Computed values

transition-state theory on r²SCAN+rVV10 with PBEsol's prefactor predicts that a single molybdenum adatom on Cu(100) whose surface layer is a quarter Cr (remark: not checked against measurements; functionals disagree on its spin; the added element's arrangement is assumed) has a hop frequency per pathway in the easiest direction at 25 °C of 39000 s⁻¹, a hop frequency per pathway in the easiest direction at 100 °C of 1.9e+06 s⁻¹, a hop frequency per pathway in the easiest direction at 250 °C of 1.6e+08 s⁻¹ and a hop frequency per pathway in the easiest direction at 400 °C of 1.8e+09 s⁻¹. transition-state theory on RPBE with r²SCAN+rVV10's prefactor gives a Ga monomer on Ta(110) (remark: the same calculation in r2SCAN+rVV10 missed its lab check on barriers) a hop frequency per pathway in the easiest direction at 25 °C of 2.4e+07 s⁻¹, a hop frequency per pathway in the easiest direction at 100 °C of 2.6e+08 s⁻¹, a hop frequency per pathway in the easiest direction at 250 °C of 4.1e+09 s⁻¹ and a hop frequency per pathway in the easiest direction at 400 °C of 1.9e+10 s⁻¹.